Simulation summary

At the HSE06+D3 level, indium oxybromide (No. 59) shows a magnetic moment per atom of 0.00 μB/atom.

At the DFT-r2SCAN level, Sc₈Co₇Rh (No. 221) shows a magnetic moment per atom of 0.02 μB/atom.

According to DFT-r2SCAN, TiV₂N₃ (No. 166) (remark: the magnetic order is undecided) has a maximum atomic magnetic moment μ_max of 0.21 μ_B, a J_s of 0.00 T, a modulus of the electron spin polarization P(E_F) of 0.00 % and a ferromagnetic stabilization energy relative to the lowest competing magnetic order of -3 meV per magnetic atom.

At the DFT-PBEsol level, Zr₂N (No. 141) shows a shear modulus G of 92 GPa and a Young's modulus (Y) of 233 GPa.

At the anisotropic Eliashberg theory in r²SCAN level, Cs7Ag3 (P-3m1) (spin-orbit: if heavy) (remark: relaxed again to a volume 9% larger than its try's) shows a r2SCAN superconducting critical temperature from the anisotropic Eliashberg equations with any spin–orbit coupling (SOC) correction applied of 0.0 K.

At the DFT-r2SCAN level, OsSi2 (Cmce) shows an enthalpy of formation of -0.48 eV/atom. As measured, OsSi2 (Cmce) has a formation enthalpy of -24.6 kcal/mol, or -0.356 eV/atom (298 K).

According to r²SCAN's bands fitted to HSE06's (with spin-orbit coupling), Au₂SbAsTe₂ (No. 4) has an E_g of the adopted band structure in HSE06 with spin-orbit interaction of 0.67 eV.

At the Boltzmann equation in r²SCAN level, ScV(BO₃)₂ (No. 148) (temperature: 300) shows a mean fractional phonon linewidth at T = 300 K from r²SCAN Boltzmann transport calculations of 0.85 % and a relative coherence contribution to the lattice thermal conductivity at 300 K (BTE, r2SCAN) of 1.84 %.

At the r²SCAN, harmonic level, Ta₄PtP (No. 124) (element: Pt) shows an RMS displacement of Pt along one axis at 298 K (r2SCAN) of 0.056 Å.

According to phonons at Γ and the response to a field (r²SCAN), NaAgSbAs (No. 33) (temperature: 900, bands: hse06, carriers: electrons, doping: 19) has an ε_static as supplied to AMSET of 17.2 and an effective polar phonon energy of 13 meV.

According to an optimally tuned hybrid (PBE-based, with a spin-orbit correction), Al₂RhTa₃O₆F₁₂ (No. 147) has a computed E_g^dir − E_g (optimally tuned hybrid) of 0.00 eV.

According to the Boltzmann equation for a metal (r²SCAN, scaled by Ziman's formula, with PBEsol's spin-orbit correction), B19 MoIr (No. 51) (spin-orbit: if heavy) has a phonon contribution to the resistivity at 77 K from Ziman's formula with the r2SCAN functional and any spin-orbit coupling (SOC) correction of 1.75 μΩ·cm.

According to r²SCAN with the coupling to phonons, NbAl₅ (No. 190) (spin-orbit: if heavy) has a Sommerfeld coefficient γ (r2SCAN, SOC-corrected where applicable) of 23.26 mJ/(mol K²).

At the Boltzmann equation in PET-MAD, on a structure that the potential relaxed and DFT didn't level, LiTaO₂ (No. 194) (temperature: 300) shows a fractional contribution of the wave-like channel to κ_ph at T = 300 K from the BTE using a machine-learning potential (MLP) of 0.52 %, a four-phonon scattering fraction for heat-carrying phonons at 300 K (BTE, MLIP) of 12.2 %, a phonon mean-free-path at a normalised accumulated thermal conductivity of 0.5 at 300 K (Peierls–Boltzmann equation, ML interatomic potential) of 34.5 nm, a phonon thermal conductivity along a at 300 K from the BTE with MLIP force constants of 29.30 W/m·K, a BTE-calculated LTC along the b axis at 300 K using a machine-learning force field (MLFF) of 29.30 W/m·K and a lattice thermal conductivity κ_L in the c direction at 300 K from the phonon BTE with a machine learning interatomic potential of 7.68 W/m·K.

According to DFT-HSE06, Cd₂SeS (No. 156) has a computed E_g (direct) of 1.70 eV.

According to r²SCAN+rVV10, SrCuTeF (No. 129) has a mass per unit volume of 6.09 g cm⁻³, an energy above the convex hull of competing phases of 3 meV/atom and a cohesive energy of the solid of 4.50 eV/atom.